Compound, Symmetry, Functional, Effective DOS N_v (T = 300 K) [per cm³], Splitting between the top valence band and the next same-spin band [eV], Depth of the opposite-spin valence-band top below the VBM [eV]
V₂Sc₂MgO₈, "C2, no. 5", r²SCAN+U, 2.9e+20, 0.20, 1.89